{"compound": "Ag3BO3", "space_group": "R-3c", "method": "PBE", "computed largest spacing between adjacent energy levels near the Fermi level [eV]": 0.942, "computed HOMO-LUMO energy gap ΔE_HL [eV]": 0.942}
{"compound": "Pb3Si3N8", "space_group": "C2", "method": "PBEsol", "computed E_g [eV]": 0.00}